Simulation summary

Al2In2P2AsSb (Pmm2)
functional: PET-MAD-S 1.6+D3(BJ) (machine-learned potential)
formation energy from the elements: -0.39 eV/atom

ordered Mo0.5W0.5Si2 (Cmmm)
functional: AM05
remark: doubtful: it includes the strain energy of another functional's geometry
formation energy from the elements: -0.57 eV/atom

Co5Pd2 (R-3m)
functional: DFT-PBE
formation energy from the elements: 0.09 eV/atom

ilmenite TiFeO3 (R-3)
functional: DFT-PBE
formation energy from the elements: -2.23 eV/atom
experiment: formation enthalpy -1231.9 kJ/mol (ilmenite, 298 K, internally consistent dataset, optimised value)

Ti2ZrN3 (Immm)
functional: rev-vdW-DF2
remark: doubtful: it includes the strain energy of another functional's geometry
formation energy from the elements: -1.96 eV/atom

Ni2B (I4/mcm)
functional: vdW-DF-cx
remark: doubtful: it includes the strain energy of another functional's geometry
formation energy from the elements: -0.33 eV/atom
experiment: formation enthalpy -63.8 kJ/mol (tetragonal, 298 K)

Na2ClBr (R-3m)
functional: DFT-PBE
formation energy from the elements: -1.75 eV/atom

PtPd3Ge2Si2 (Pm)
functional: PET-MAD-S 1.6 (machine-learned potential)
formation energy from the elements: -0.49 eV/atom